## CsNa₂LiH₄ (space group Cmcm)
HSE06 results
calculated minimum direct band gap: 4.20 eV
calculated energy gap including spin-orbit interaction: 4.17 eV

## RuSe₂Br₆ (space group C2/m)
r2SCAN+rVV10 results
mean atomic volume: 28.4 Å3/atom